Computed values

N on O's site in amorphous InGaZnO4 of low density (5.24 g/cm³), charge -1, as a nitride ion, with N bonded to Ga at 1.86 Å, Zn at 1.95 Å, Zn at 1.96 Å, In at 2.12 Å | r2SCAN (remark: a learned potential made the glass) | highest local vibrational mode frequency of the defect (harmonic, frozen host) 741 cm^-1 | Bader charge of that N -1.58 e